Computed values

When SrLaAgSeTe2 (Cmcm, orthorhombic) is calculated with PBEsol, the energy of formation is -1.37 eV/atom.